Calculated properties

ωB97M-V//r2SCAN+rVV10 run on clean (111)B surface of GaAs with 2×2 reconstruction, reaction InCH3(g) → InCH3* (adsorption of a growth species), periodic surface cell, 1.66 nm² (remark: not checked against measurements; a bond of the slab itself opens) finished: adsorption energy (negative if bound) = -1.72 eV
rev-vdW-DF2//r2SCAN+rVV10 run on AlMe3 adsorbed on bare amorphous Al2O3, not dissociated, surface concentration 0.90E14 cm-2 (remark: not checked against measurements; one small patch, and a learned potential made the glass; at best metastable, as a reacted form is lower in r2SCAN+rVV10) finished: adsorption energy (against half a free Al2Me6 molecule) = -1.89 eV
RPBE-D3(0) on r2SCAN+rVV10 geometries run on one H2 molecule on free-standing monolayer h-BN with a four-atom hole (one N and its three neighbours) whose 6 rim atoms each carry one H (remark: r2SCAN+rVV10 missed its lab check on the few such cases measured) finished: adsorption energy (in its physisorption well, negative if bound) = -0.089 eV
HSE06-D3//r2SCAN+rVV10 run on BH3 on a free-standing MoS2 monolayer, not dissociated, surface concentration 0.72E14 cm-2 (remark: not checked against measurements) finished: adsorption energy (against half a free B2H6 molecule) = 0.18 eV
vdW-DF2 run on AlCl3 on Ir(111) precovered with 0.25 ML O in fcc sites, (2×2) cell, not dissociated, surface concentration 0.98E14 cm-2 (remark: not checked against measurements) finished: adsorption energy (against half a free Al2Cl6 molecule) = -1.16 eV
r2SCAN+rVV10 run on one Ne atom on free-standing monolayer 1H-WSe2 with two Se vacancies, one in each face and as close as they can be (remark: r2SCAN+rVV10 missed its lab check on the few such cases measured) finished: adsorption energy (in its physisorption well, negative if bound) = -0.086 eV
rev-vdW-DF2 run on atomic N on the Si-terminated MnP-type RhSi(011) surface, axes b < a < c, 1.3 N atoms/nm², most stable site (remark: this method missed its lab check on pure metals) finished: adsorption energy (N taken from gaseous NH3 minus 3/2 H2, negative if exothermic) = 1.48 eV
r2SCAN+rVV10 on rescaled rev-vdW-DF2 geometries run on atomic N on the Cu(100) surface, 1.7 N atoms/nm², most stable site (remark: the same calculation in rev-vdW-DF2 missed its lab check on pure metals) finished: adsorption energy (N taken from gaseous NH3 minus 3/2 H2, negative if exothermic) = 1.29 eV
r2SCAN+rVV10 on rescaled rev-vdW-DF2 geometries run on C(ads) on the (Al,Rh)-terminated (110) face of RhAl, carbon in the energetically favored site, area density 1.3 nm⁻² (remark: the same calculation in rev-vdW-DF2 missed its lab check on pure metals) finished: adsorption energy (C taken from gaseous CH4 minus 2 H2, negative if exothermic) = 3.21 eV
rev-vdW-DF2 on r2SCAN+rVV10 geometries run on one Cl2 molecule on free-standing pristine hexagonal bilayer SiO2 (remark: r2SCAN+rVV10 missed its lab check on the few such cases measured) finished: adsorption energy (in its physisorption well, negative if bound) = -0.222 eV, energy relative to the free gas (in its well within the opening) = 0.96 eV
RPBE-D3(0) on r2SCAN+rVV10 geometries run on one He atom on free-standing monolayer h-BN with a single N vacancy, the relaxed defect's two sides differ, and one is called the upper (remark: r2SCAN+rVV10 missed its lab check on the few such cases measured) finished: adsorption energy (in its physisorption well on the upper side, negative if bound) = -0.026 eV
rev-vdW-DF2 run on AlMe3 adsorbed on θ-TaN(0001), with a full layer of NH in the places of the next N, coverage 1.12 per nm², intact (remark: not checked against measurements; an idealized termination) finished: adsorption energy (against half a free Al2Me6 molecule) = -0.23 eV
rev-vdW-DF2 run on BH3 adsorbed on Ru(0001) bearing a monolayer H overlayer in fcc hollows, not dissociated, surface concentration 0.99E14 cm-2 (remark: not checked against measurements; a bond of the surface opens) finished: adsorption energy (against half a free B2H6 molecule) = -0.47 eV
RPBE//r2SCAN+rVV10 run on clean Si(001)-(2×1), reaction GaCH3(g) → GaCH3* (adsorption of a growth species), periodic surface cell, 2.36 nm² (remark: not checked against measurements) finished: adsorption energy (negative if bound) = -1.63 eV
RPBE on rescaled rev-vdW-DF2 geometries run on atomic H on the Co/Si-terminated CoSi(100) surface, 1.3 H atoms/nm², most stable site (remark: the same calculation in rev-vdW-DF2 missed its lab check on pure metals; the clean slab may be magnetic) finished: adsorption energy (H taken from gaseous ½ H2, negative if exothermic) = -0.10 eV
HSE06-D3//r2SCAN+rVV10 run on AlMe2Cl adsorbed on amorphous Ta2O5 with 4.7 OH per nm², not dissociated, surface concentration 0.79E14 cm-2 (remark: not checked against measurements; one small patch, and a learned potential made the glass; the surface is metastable, as it has a lower form) finished: adsorption energy (against half a free [AlMe2Cl]2 molecule) = -1.60 eV
r2SCAN+rVV10 run on AlMe2Cl adsorbed on GaN(10-10), with one NH2 on each top Ga and one H on each top N, coverage 1.01 per nm², intact (remark: not checked against measurements) finished: adsorption energy (against half a free [AlMe2Cl]2 molecule) = -1.27 eV
r2SCAN+rVV10 on rescaled rev-vdW-DF2 geometries run on S_ad on RuAl(100) (Al termination), sulfur in the energetically favored site, area density 1.4 nm⁻² (remark: the same calculation in rev-vdW-DF2 missed its lab check on pure metals) finished: adsorption energy (S taken from gaseous H2S minus H2, negative if exothermic) = -1.90 eV
HSE06-D3//r2SCAN+rVV10 run on AlCl3 adsorbed on bare hexagonal La2O3(0001), coverage 0.83 per nm², intact (remark: not checked against measurements) finished: adsorption energy (against half a free Al2Cl6 molecule) = -3.23 eV
r2SCAN+rVV10 run on BH3 precursor or reactant on an unpassivated monoclinic ZrO2(-111) surface, not dissociated, surface concentration 0.75E14 cm-2 (remark: not checked against measurements) finished: adsorption energy (against half a free B2H6 molecule) = -1.32 eV
ωB97M-V//r2SCAN+rVV10 run on AlMe2Cl adsorbed on bare tetragonal SrTiO3(001), SrO-ended, not dissociated, surface concentration 0.83E14 cm-2 (remark: not checked against measurements; the real surface's reconstruction is left out) finished: adsorption energy (against half a free [AlMe2Cl]2 molecule) = -3.03 eV
RPBE-D3//r2SCAN+rVV10 run on AlMe3 adsorbed on bare monoclinic HfO2(-111), not dissociated, surface concentration 0.76E14 cm-2 (remark: not checked against measurements) finished: adsorption energy (against half a free Al2Me6 molecule) = -1.46 eV
r2SCAN+rVV10 run on one O2 molecule on free-standing monolayer 1H-WS2 with two S vacancies, one in each face and as close as they can be (remark: r2SCAN+rVV10 missed its lab check on the few such cases measured; the molecule can also react with the sheet) finished: adsorption energy (in its physisorption well, negative if bound) = -0.168 eV
RPBE on rescaled rev-vdW-DF2 geometries run on S(ads) on the Rh (111) facet, sulfur in the energetically favored site, area density 1.8 nm⁻² (remark: the same calculation in rev-vdW-DF2 missed its lab check on pure metals) finished: adsorption energy (S taken from gaseous H2S minus H2, negative if exothermic) = -1.89 eV
r2SCAN+rVV10 run on AlMe2Cl adsorbed on fluorinated rutile GeO2(110), with 5.6 terminal F and 5.6 bridging F per nm², not dissociated, surface concentration 0.93E14 cm-2 (remark: not checked against measurements; the gap nearly closes, so it's sensitive to the cell and method; depends on the slab's thickness; at best metastable, as a reacted form is lower in r2SCAN+rVV10) finished: adsorption energy (against half a free [AlMe2Cl]2 molecule) = -0.12 eV
r2SCAN+rVV10 run on AlMe3 adsorbed on Si0.5Ge0.5(100)-(2×1), with one H on each dimer atom, not dissociated, surface concentration 0.82E14 cm-2 (remark: not checked against measurements; one random arrangement of the alloy; at best metastable, as a reacted form is lower in r2SCAN+rVV10) finished: adsorption energy (against half a free Al2Me6 molecule) = 0.01 eV
rev-vdW-DF2 run on AlMe3 adsorbed on TiN(111), with a full layer of NH in the places of the next N, not dissociated, surface concentration 1.08E14 cm-2 (remark: not checked against measurements; an idealized termination) finished: adsorption energy (against half a free Al2Me6 molecule) = -0.36 eV
BEEF-vdW on rescaled rev-vdW-DF2 geometries run on atomic F on the stepped Mo(321) surface, fluorine in the energetically favored site, area density 1.8 nm⁻² (remark: the same calculation in rev-vdW-DF2 missed its lab check on pure metals) finished: adsorption energy (F taken from gaseous HF minus ½ H2, negative if exothermic) = -1.93 eV
ωB97M-V//r2SCAN+rVV10 run on AlMe2Cl adsorbed on bare wurtzite ZnO(10-10), not dissociated, surface concentration 0.75E14 cm-2 (remark: not checked against measurements; at best metastable, as a reacted form is lower in r2SCAN+rVV10) finished: adsorption energy (against half a free [AlMe2Cl]2 molecule) = -2.24 eV
HSE06-D3//r2SCAN+rVV10 run on AlCl3 on a free-standing MoSe2 monolayer, not dissociated, surface concentration 0.66E14 cm-2 (remark: not checked against measurements) finished: adsorption energy (against half a free Al2Cl6 molecule) = -0.43 eV
rev-vdW-DF2 run on atomic Si on the Al/Sc-terminated Al3Sc(111) surface, 1.1 Si atoms/nm², most stable site (remark: this method missed its lab check on pure metals) finished: adsorption energy (Si taken from solid Si, negative if exothermic) = -0.24 eV
rev-vdW-DF2//r2SCAN+rVV10 run on AlCl3/AlN(10-10) with Al–F capping on every top Al and N–H capping on every top N, not dissociated, surface concentration 1.08E14 cm-2 (remark: not checked against measurements) finished: adsorption energy (against half a free Al2Cl6 molecule) = -0.52 eV